Computed values

Crystal; Symmetry; Case; Theory; Remark; Result
MgZnO2; R3m; +2.4% biaxial strain in the (0001) plane; PET-MAD-S 1.6 (machine-learned potential); -; "E_strain 10.58 meV atom⁻¹; mean in-plane stress σ_∥ (positive = tensile) 5.930 GPa"
PtSe2; -; sheet, uniaxial strain ε_yy = +4%, y in-plane and ⊥ shortest lattice vector; GFN1-xTB (tight binding); -; "E_strain 9.141 meV atom⁻¹; uniaxial stress (tension positive) 1.849 N/m"
ZrSe2; -; sheet, ε_yy = +6%, other strain components zero, y in-plane and ⊥ shortest lattice vector; DFT-PBEsol; -; "E_strain 28.23 meV atom⁻¹; uniaxial stress (tension positive) 3.562 N/m"
Sc2O3; C2/m, No. 12; ε = -3.6% along [001], all other strain components zero; rigid-ion Morse (force field); -; "E_strain 17.57 meV atom⁻¹; uniaxial stress (tension positive) -13.49 GPa"
GeSiO4; Cc; +1.6% biaxial strain in the (001) plane; DFT-PBE; -; "E_strain 1.456 meV atom⁻¹; mean in-plane stress σ_∥ (positive = tensile) 1.076 GPa"
zinc-blende AlP; F-43m; +0.75% shear strain between [110] and [001]; PET-OMat-S (machine-learned potential); -; "E_strain 0.269 meV atom⁻¹; shear stress 0.503 GPa"
corundum V2O3; -; biaxial ε_∥ = -0.75%, (0001) plane; SevenNet-0 (machine-learned potential); doubtful: it relaxed to a cell whose proportions differ from the given one's by over 8%; "E_strain 0.762 meV atom⁻¹; mean in-plane stress σ_∥ (positive = tensile) -1.467 GPa"
NiPdPtFe; Pmmm, No. 47; +2% [001] uniaxial strain; PET-OMat-S (machine-learned potential); -; "E_strain 2.666 meV atom⁻¹; uniaxial stress (tension positive) 3.149 GPa"
Ga4Al2P5As; Cm; -1% biaxial strain in the (001) plane; GFN1-xTB (tight binding); -; "E_strain 1.669 meV atom⁻¹; mean in-plane stress σ_∥ (positive = tensile) -1.242 GPa"
W2NbS6; -; sheet, biaxial in-plane strain ε = -1%; MACE-MPA-0 (machine-learned potential); -; "E_strain 2.992 meV atom⁻¹; mean in-plane 2D stress (positive = tensile) -1.626 N/m"
Sn2GeTe3; P-3m1, No. 164; +2.4% [1-100] uniaxial strain; DFT-PBEsol; -; "E_strain 1.530 meV atom⁻¹; uniaxial stress (tension positive) 0.830 GPa"
FeB; Pnma, No. 62; +1.2% [010] uniaxial strain; MACE-MPA-0 (machine-learned potential); -; "E_strain 0.904 meV atom⁻¹; uniaxial stress (tension positive) 3.088 GPa"
antiferrodistortive TiSrO3; -; biaxial ε_∥ = -3.6%, (001) plane; rigid-ion Morse (force field); doubtful; "E_strain 28.34 meV atom⁻¹; mean in-plane stress σ_∥ (positive = tensile) -11.12 GPa"
Ga3InO6; Cm, No. 8; ε = +2.25% along [010], all other strain components zero; DFT-PBE; -; "E_strain 4.779 meV atom⁻¹; uniaxial stress (tension positive) 5.991 GPa"
ZrHfN2Br2; -; sheet, ε_yy = +6%, other strain components zero, y in-plane and ⊥ shortest lattice vector; DFT (LDA); -; "E_strain 31.71 meV atom⁻¹; uniaxial stress (tension positive) 8.886 N/m"
Cd2SeTe; R3m, No. 160; biaxial ε_∥ = +3%, (0001) plane; Stillinger-Weber (force field); -; "E_strain 15.40 meV atom⁻¹; mean in-plane stress σ_∥ (positive = tensile) 2.616 GPa"
Na5Cl3I2; C2/m, No. 12; biaxial ε_∥ = -0.5%, (001) plane; PET-OMAD-S (machine-learned potential); -; "E_strain 0.183 meV atom⁻¹; mean in-plane stress σ_∥ (positive = tensile) -0.217 GPa"
EuGeN2; P3m1, No. 156; biaxial ε_∥ = -1%, (0001) plane; PET-OMat-S (machine-learned potential); -; "E_strain 0.629 meV atom⁻¹; mean in-plane stress σ_∥ (positive = tensile) -0.620 GPa"
wurtzite GaN; P63mc; -3% biaxial strain in the (11-20) plane; GFN1-xTB (tight binding); -; "E_strain 15.20 meV atom⁻¹; mean in-plane stress σ_∥ (positive = tensile) -6.423 GPa"
trigonal Se; P3_221, No. 154; -3% [1-100] uniaxial strain; PET-OMAD-S+D3(BJ) (machine-learned potential); -; "E_strain 2.127 meV atom⁻¹; uniaxial stress (tension positive) -1.171 GPa"
GeSi3O8; Immm, No. 71; biaxial ε_∥ = -1.5%, (001) plane; PET-MAD-S 1.6 (machine-learned potential); -; "E_strain 9.693 meV atom⁻¹; mean in-plane stress σ_∥ (positive = tensile) -13.15 GPa"
w-BN; -; +2% equibiaxial strain in (10-10), other strain components zero; GFN1-xTB (tight binding); -; "E_strain 14.73 meV atom⁻¹; mean in-plane stress σ_∥ (positive = tensile) 19.13 GPa"
InCuPI; I2_12_12_1, No. 24; biaxial ε_∥ = -3%, (100) plane; PET-OMat-S (machine-learned potential); -; "E_strain 7.461 meV atom⁻¹; mean in-plane stress σ_∥ (positive = tensile) -1.474 GPa"
4H-ZnS; -; -2.25% equibiaxial strain in (0001), other strain components zero; DFT-PBEsol; -; "E_strain 12.68 meV atom⁻¹; mean in-plane stress σ_∥ (positive = tensile) -4.647 GPa"
TiKS2; R-3m, No. 166; biaxial ε_∥ = +3%, (11-20) plane; MACE-MPA-0 (machine-learned potential); -; "E_strain 12.42 meV atom⁻¹; mean in-plane stress σ_∥ (positive = tensile) 3.003 GPa"
SnGe3O8; C2/m, No. 12; biaxial ε_∥ = -1%, (001) plane; DFT-PBE; -; "E_strain 2.259 meV atom⁻¹; mean in-plane stress σ_∥ (positive = tensile) -3.234 GPa"
Sn2AgAuLi2; P-6m2, No. 187; +2% equibiaxial strain in (0001), other strain components zero; PET-OMAD-S (machine-learned potential); -; "E_strain 7.856 meV atom⁻¹; mean in-plane stress σ_∥ (positive = tensile) 3.111 GPa"
Ga7P3Sb4; R3m, No. 160; -1% [0001] uniaxial strain; PET-OMat-S (machine-learned potential); -; "E_strain 0.914 meV atom⁻¹; uniaxial stress (tension positive) -1.097 GPa"
CdZnTe2; R3m; -2.4% biaxial strain in the (0001) plane; bond-order (force field); -; "E_strain 7.298 meV atom⁻¹; mean in-plane stress σ_∥ (positive = tensile) -1.707 GPa"
Bi2Pt; P31m, No. 157; -3% equibiaxial strain in (0001), other strain components zero; PET-MAD-S 1.6 (machine-learned potential); -; "E_strain 19.32 meV atom⁻¹; mean in-plane stress σ_∥ (positive = tensile) -4.334 GPa"
Ta2ScLuO8; C2, No. 5; biaxial ε_∥ = -3%, (001) plane; MACE-MPA-0 (machine-learned potential); -; "E_strain 16.84 meV atom⁻¹; mean in-plane stress σ_∥ (positive = tensile) -8.046 GPa"
B2 FeCo; -; biaxial ε_∥ = -3.6%, (001) plane; PET-OMat-S (machine-learned potential); -; "E_strain 16.70 meV atom⁻¹; mean in-plane stress σ_∥ (positive = tensile) -6.255 GPa"